triclinic BaCrHfO6 (space group P-1, #2)
functional: DFT (r2SCAN)
volume: 14.2 Å^3/atom

trigonal Mg8VO9 (space group P-3m1, #164)
functional: r2SCAN+U
largest site-resolved magnetic moment: 2.17 μ_B
magnetization: 0.00 T
ferromagnetic stabilization energy relative to the lowest competing magnetic order: -292 meV per magnetic atom